PtPdCd [C2/m], fixed PtPdIn cell by DFT-r2SCAN → theoretical band gap 0.00 eV